## Si-O bond cleavage of cluster Si(CH2CH2CF3)(OH)2-OSiH3 (modelling a low-k film or a silane monolayer) by aqueous H3PO4, 1 M etchant plus 3 more explicit water molecules, associative channel, second alternative to the lowest channel identified
ωB97M-V/C-PCM//B3LYP-D4 results
remark: this method missed its lab check
activation free energy at 25 °C (largest rise from the reactants or any earlier minimum): 92.6 kJ/mol

## the aqueous cleavage of the Si-O bond of Si(OH)3-OB(OH)3⁻ (a cluster model of borosilicate glass) by HF with H3PO4, 3 further explicit waters, etchant at 1 mol/L, its parts already together, an alternative to the lowest path found, associative path
ωB97M-V/C-PCM//B3LYP-D4 results
remark: this method missed its lab check
activation free energy at 25 °C (largest rise from the reactants or any earlier minimum): 60.8 kJ/mol

## the aqueous cleavage of the In-P bond of InCl2(H2O)-PH2 (a cluster model of InP) by acid hydrolysis with H3O⁺, 3 further explicit waters, etchant at 1 mol/L, hydrolysis
ωB97M-V/SMD//B3LYP-D4 results
remark: this method missed its lab check; the metal has fewer neighbors than in many solids, so may react far more easily than its film; the metal may hold too few waters; ωB97M-V's barriers on metals are below measured ones
activation free energy at 25 °C (largest rise from the reactants or any earlier minimum): 67.0 kJ/mol
log10 of the Eyring rate constant per bond (s⁻¹) at 25 °C and 1 M etchant: 1.1

## splitting of Si(OH)3–CH3 (a cluster mimicking low-k organosilica) at the Si–C bond by HF2⁻ under aqueous conditions, microsolvated with 1 extra H2O, 1 mol·L⁻¹ etchant, associative (via adduct)
DLPNO-CCSD(T)/CBS//B3LYP-D4 plus ωB97M-V/SMD solvation results
remark: this method missed its lab check; B3LYP-D4 and ωB97M-V disagree, so the saddle may be misplaced; with so few waters the barrier may be far off
activation free energy at 25 °C (largest rise from the reactants or any earlier minimum): 152.3 kJ/mol
log10 of the Eyring rate constant per bond (s⁻¹) at 25 °C and 1 M etchant: -13.9

## the aqueous cleavage of the Si-Ge bond of Si(GeH3)2(OH)-GeH3 (a cluster model of SiGe) by water (helped by H3PO4), 3 further explicit waters, etchant at 1 mol/L, an alternative to the lowest path found, associative path
PBE0-D3(BJ)/SMD//B3LYP-D4 results
remark: this method missed its lab check; ωB97M-V's barriers for Ge and SiGe are far above those from measured etch rates
activation free energy at 25 °C (largest rise from the reactants or any earlier minimum): 101.3 kJ/mol

## the aqueous cleavage of the Si-O bond of SiF3-OAl(OH)2(H2O) (a cluster model of a silicate of Al) by OH⁻, 3 further explicit waters, etchant at 1 mol/L, associative path
ωB97M-V/SMD//B3LYP-D4 results
remark: this method missed its lab check; rough, as its top isn't a saddle; the metal has fewer neighbors than in many solids, so may react far more easily than its film; the metal may hold too few waters; forms with a further bridge, which can be much lower, were left out
activation free energy at 25 °C (largest rise from the reactants or any earlier minimum): 35.1 kJ/mol
log10 of the Eyring rate constant per bond (s⁻¹) at 25 °C and 1 M etchant: 6.6

## aqueous cleavage of the Si-P bond in Si(OH)3-PH2 (cluster model of phosphorus-doped silicon) by HF2⁻, 3 extra explicit H2O, [etchant] = 1 M, associative alternative to the lowest pathway found
DLPNO-CCSD(T)/CBS//B3LYP-D4 plus ωB97M-V/SMD solvation results
remark: this method missed its lab check
activation free energy at 25 °C (largest rise from the reactants or any earlier minimum): 50.4 kJ/mol

## Si–C bond cleavage in the SiC or SiCO cluster model SiF3-CH2CH2SiH3 by HF in aqueous solution, extra explicit waters: 3, etchant: 1 M, mechanism: associative
ωB97M-V/SMD//B3LYP-D4 results
remark: this method missed its lab check
activation free energy at 25 °C (largest rise from the reactants or any earlier minimum): 136.6 kJ/mol
log10 of the Eyring rate constant per bond (s⁻¹) at 25 °C and 1 M etchant: -11.1
log_10 of the per-bond second-order Eyring rate constant (M⁻¹ s⁻¹) at 25 °C in the dilute limit: -11.1

## aqueous cleavage of the Si-C bond of Si(OH)2-CH2 in the ring Si(OH)2CH2(SiH2CH2) (a cluster model of SiC or SiCO) by acid hydrolysis with H3O⁺, 3 extra explicit H2O, [etchant] = 1 M, direct route, no adduct
ωB97M-V/SMD//B3LYP-D4 results
remark: this method missed its lab check; probably too high, as the hydronium must stay beside the bond
activation free energy at 25 °C (largest rise from the reactants or any earlier minimum): 115.4 kJ/mol
log10 of the Eyring rate constant per bond (s⁻¹) at 25 °C and 1 M etchant: -7.4
log_10 of the per-bond second-order Eyring rate constant (M⁻¹ s⁻¹) at 25 °C in the dilute limit: -7.4

## the aqueous cleavage of the Ge-Si bond of GeH2(OH)-SiH3 (a cluster model of SiGe) by F⁻ with NH4⁺, 3 further explicit waters, etchant at 1 mol/L, its parts already together, associative path
ωB97M-V/C-PCM//B3LYP-D4 results
remark: this method missed its lab check; ωB97M-V's barriers for Ge and SiGe are far above those from measured etch rates
activation free energy at 25 °C (largest rise from the reactants or any earlier minimum): 136.5 kJ/mol
log10(k_Eyring/s⁻¹) per bond at 25 °C with 1 mol/L pre-associated etchant: -11.1

## Si–H oxidation in SiH2(SiH3)–H (Si cluster model) by CH3CO3H(aq), microsolvated by 3 additional H2O, etchant at 1 M, multistep oxidative route, not the lowest identified
ωB97M-V/C-PCM//B3LYP-D4 results
remark: this method missed its lab check
activation free energy at 25 °C (largest rise from the reactants or any earlier minimum): 153.9 kJ/mol

## H3PO4 attack on a Sc(OH)2(H2O)-OSc(OH)2(H2O) cluster representing Sc2O3 with Sc–O bond rupture in aqueous medium, alternative path (not the lowest found) with the incoming ligand adding to the metal first, 3 extra explicit waters, 1 M etchant
LC-ωPBE-D3(BJ)/SMD//B3LYP-D4 results
remark: this method missed its lab check; a structure keeps a stray imaginary mode; the metal has fewer neighbors than in many solids, so may react far more easily than its film; the metal may hold too few waters; ωB97M-V's barriers on metals are below measured ones; forms with a further bridge, which can be much lower, were left out
activation free energy at 25 °C (largest rise from the reactants or any earlier minimum): 50.9 kJ/mol

## H3PO4-mediated Si–O bond scission in aqueous SiF3-OHf(OH)3 (a molecular model of hafnium silicate), extra explicit waters: 3, etchant: 1 M, mechanism: associative
ωB97M-V/C-PCM//B3LYP-D4 results
remark: this method missed its lab check; the metal has fewer neighbors than in many solids, so may react far more easily than its film; the metal may hold too few waters; forms with a further bridge, which can be much lower, were left out
activation free energy at 25 °C (largest rise from the reactants or any earlier minimum): 61.2 kJ/mol
log10 of the Eyring rate constant per bond (s⁻¹) at 25 °C and 1 M etchant: 2.1

## cleavage of the Ga–N bond by aqueous F⁻ in the GaCl2(H2O)-NHGa(OH)2(H2O) cluster model of GaN, 3 additional explicit waters, etchant concentration 1 mol/L, via initial coordination of the entering group to the metal
r2SCAN-D4/SMD//B3LYP-D4 results
remark: this method missed its lab check; the metal has fewer neighbors than in many solids, so may react far more easily than its film; the metal may hold too few waters; ωB97M-V's barriers on metals are below measured ones; forms with a further bridge, which can be much lower, were left out
activation free energy at 25 °C (largest rise from the reactants or any earlier minimum): 51.7 kJ/mol
log10 of the Eyring rate constant per bond (s⁻¹) at 25 °C and 1 M etchant: 3.7

## the aqueous cleavage of the Si-N bond of Si(NH2)2-NH in the ring Si(NH2)2NH(SiH2NH)3 (a cluster model of silicon nitride) by HF2⁻, 3 further explicit waters, etchant at 1 mol/L, an alternative to the lowest path found, associative path
ωB97M-V/SMD//B3LYP-D4 results
remark: this method missed its lab check; ωB97M-V's Si-N barriers are far below those from measured etch rates
activation free energy at 25 °C (largest rise from the reactants or any earlier minimum): 65.8 kJ/mol

## NH3-assisted hydrolysis of the Ge–Si bond in the SiGe cluster model GeH2(OH)-SiH3 in aqueous solution, 3 extra explicit H2O, [etchant] = 1 M, direct route, no adduct
r2SCAN-D4/SMD//B3LYP-D4 results
remark: this method missed its lab check; ωB97M-V's barriers for Ge and SiGe are far above those from measured etch rates
activation free energy at 25 °C (largest rise from the reactants or any earlier minimum): 123.0 kJ/mol
log10 of the Eyring rate constant per bond (s⁻¹) at 25 °C and 1 M etchant: -8.8